glassy As40S48Se12 / r²SCAN with HSE06's shift (remark: a learned potential made the glass; this method failed a lab check: Tauc gap, between like materials) / theoretical Tauc optical gap 1.99 eV